DFT results

bare Ru(0001) surface, N atom (in C4H12N2Si; bonded to 2 C and Si) of reacted SiH2(NMe2)2 (split into C4H13N2Si (on Ru) and H (on Ru)), coverage 0.99 per nm² / RPBE ΔSCF on r2SCAN+rVV10 geometries (remark: not checked against measurements; other products may be lower) / core-level N 1s binding-energy shift (relative to N bonded to 2 C and Si in gaseous SiH2(NMe2)2, after adding the adsorbate-free surface's work function) -0.87 eV
w-GaN:La with La at 8.33% of cation sites, (0001) film at -3% biaxial strain, one quasi-random Ga44La4N48 cell / LDA (remark: not checked against measurements) / a-axis lattice constant 3.126 Å / c-axis lattice constant 5.312 Å
reaction Mo((CH3)3CN)2Cl2* + Si(CH3)3* → Mo((CH3)3CN)2Cl* + SiCl(CH3)3* on Mo(110) / r2SCAN+rVV10//rev-vdW-DF2 (remark: the same calculation in rev-vdW-DF2 missed its lab check) / barrier height from the separately adsorbed reactants 2.22 eV
low-density a-InGaZnO4 (ρ = 5.24 g/cm³), O atom (bonded to 2 In and 1 Ga at 1.83 to 2.18 Å), defect-free, quenched sample 5 / r²SCAN (remark: such values missed their lab check; a learned potential made the glass) / ¹⁷O C_Q 5.76 MHz / EFG asymmetry parameter η 0.32
HfO2 in the tetragonal P42/nmc structure with Ca replacing 3.12% of the cations, charge-balanced by vacancies on 1.56% of the O sites, clamped to the polar phase's (001) plane at -3% biaxial strain, in its own lowest orientation, one quasi-random Hf31CaO63 cell / r2SCAN+rVV10 / theoretical density 10.580 g/cm3 / effective IR-active phonon frequency 173 cm^-1
o-hafnium oxide [No. 29], Vac_O–Vac_O pair, in its lowest form at each charge / r²SCAN (remark: the pair may not be bound; not checked against measurements) / relaxation volume for q = +4, EF at the VBM 0.4 Å^3 / relaxation volume in charge state +4 with the Fermi level at the conduction band minimum 7.5 Å^3 / dΔE_f/dε for (001) in-plane biaxial strain (positive in tension), q = +4, εF = 0 at the VBM 31 meV/% / dE_f/dε (uniaxial stress ∥ [100], tensile ε > 0, q = +4, EF = E_VBM) 15 meV/%
fluorinated anatase TiO2(001), with 4.7 terminal F per nm², etch step HF(g) → F (on 1 Ti) + H (on 1 O) (HF splitting its H-F bond, starting over Ti and O), 1.28 nm² cell / transition-state theory on RPBE//r2SCAN+rVV10 (remark: not checked against measurements) / log10 of the rate of passing over the activation barrier in s⁻¹ per available site, gas reactant at 1 Torr, 250 °C -0.4 / log10 of the rate of passing over the activation barrier in s⁻¹ per available site, gas reactant at 1 Torr, 600 °C 1.0
fluorine-terminated (101) surface of α-cristobalite SiO2 with 4.9 F atoms/nm², Cl atom (bonded to Al; one of 3 alike) of intact adsorbed AlCl3, coverage 0.61 per nm² / r2SCAN ΔSCF on r2SCAN+rVV10 geometries (remark: not checked against measurements) / Cl 2p3/2 XPS chemical shift referenced to the Cl atom bonded to Al in the free AlCl3 molecule -1.29 eV / initial-state contribution to the Cl 2p3/2 core-level shift relative to Cl bonded to Al in gas-phase AlCl3 -0.65 eV / Cl 2p3/2 BE shift due to final-state effects, referenced to Cl bound to Al in AlCl3 vapor -0.64 eV
InGaZnO4:Mg (R3m) at a doping concentration of 7.7×10²⁰ cm⁻³ (6.25% of Zn replaced), crystal with Ga and Zn in separate layers, periodic array of neutral dopants, at the undoped r2SCAN lattice, no spin-orbit coupling / LAK on r2SCAN geometries (remark: the same calculation in HSE06 missed its lab check) / computed dopant-induced band-gap change ΔEg between host-derived band edges 0.056 eV
Si(111)-H surface, neutral P atom on Si's site, 1.15 nm² cell / RPBE//r2SCAN+rVV10 (remark: r2SCAN+rVV10 missed its lab check) / segregation energy from the eighth atomic layer to the top atomic layer (negative if favourable) 0.13 eV / segregation energy from the eighth atomic layer to the second atomic layer (negative if favourable) -0.02 eV / segregation energy from the eighth atomic layer to the third atomic layer (negative if favourable) 0.02 eV / segregation energy from the eighth atomic layer to the fourth atomic layer (negative if favourable) 0.02 eV / segregation energy from the eighth atomic layer to the top atomic layer, with that site's H gone to the gas as ½ H2 (negative if favourable) -0.73 eV
amorphous In-Zn-O with In:Zn = 1:1, O atom (bonded to 1 In and 3 Zn; 3.92 Å from the defect) at an O vacancy holding one H (charge -1; as H on metal; the missing O was bonded to 3 In and 1 Zn; nearest metals In at 1.7 Å, In at 2.3 Å, In at 2.5 Å, In at 2.5 Å and Zn at 3.5 Å) / LAK on r2SCAN geometries (remark: such values missed their lab check; a learned potential made the glass; it may ionize in a larger cell; metals trap two of the electrons, and in HSE06 such forms are almost never as stable as charge +1; the sign means little, as η is near 1) / ¹⁷O C_Q -2.38 MHz
gaseous Mo(NtBu)2(NMe2)2⁻, doublet, anion of: bis(tert-butylimido)bis(dimethylamido)molybdenum / ωB97X-D3(BJ) / ZPE correction 11.288 eV
monoanion [MoCl4(H2O)2]⁻ in water solution, octahedral, quartet / B3LYP-D4/C-PCM with no outer waters / harmonic frequency of the highest-energy normal mode 3798 cm^-1
splitting of surface-bound Al(CH3CH(CH2)CH3)2(Me-amd) into the adsorbates Al(CH3CH(CH2)CH3)2 and Me-amd on RhAl(110) terminated by a mixed Al–Rh layer, Me-amd: N,N'-dimethylacetamidinate / optB88-vdW//rev-vdW-DF2 (remark: the same calculation in rev-vdW-DF2 missed its lab check) / activation energy (Ea) relative to the adsorbed reactant state 0.19 eV / ETS relative to the gas-phase reactant -1.91 eV
β-gallium oxide, Ag_Ga defect, on the Ga site with 6 O neighbours at a mean 2.00 Å, net spin 2 μB at charge 0 and 1 μB at charge -1 / r²SCAN (remark: such barriers missed their lab check, and real ones can be far lower) / Marcus barrier height for electron trapping at the defect with charge 0 0.04 eV
amorphous multicomponent oxide with In, Ga and Zn cations in a mole ratio of 3:1:1, O atom (neighbours In at 2.14 Å (which has 5 O), In at 2.22 Å (5 O), In at 2.32 Å (4 O), In at 2.33 Å (6 O); 2.74 Å from the defect) at an O vacancy (charge +1; the missing O was bonded to 1 In and 3 Zn; nearest metals In at 2.1 Å, Zn at 2.2 Å, Zn at 2.5 Å, Zn at 2.7 Å and Zn at 3.3 Å) / r²SCAN (remark: not checked against measurements; a learned potential made the glass; it may ionize in a larger cell; this form is never the stable one in HSE06) / Fermi contact coupling A_iso of ¹⁷O -107 MHz / principal value of A(¹⁷O) with the smallest magnitude -100 MHz / ¹⁷O HFC tensor principal value of intermediate magnitude -100 MHz / principal ¹⁷O hyperfine coupling constant of largest magnitude -122 MHz